DFT results

HoInSe2 (space group #166) by PBEsol → crystal density 6.813 g/cm^3, nearest-neighbor distance averaged over all atoms 2.925 Å, unit-cell edge length a 4.086 Å, mean distance between the indium site and the 6 closest atoms 3.153 Å
Pb2ZrSnO6 (space group P4/mmm) by GW (G0W0 from HSE06) → calculated electronic band gap 3.37 eV
CuNi2VS4 (space group #111) by PET-OMat-S (machine-learned potential) → formation energy from the elements -0.61 eV per atom
BaAuSn (space group Pmmm) by r2SCAN (remark: doubtful: it includes the strain energy of another functional's geometry) → ΔE relative to P-6m2 32.52 meV atom⁻¹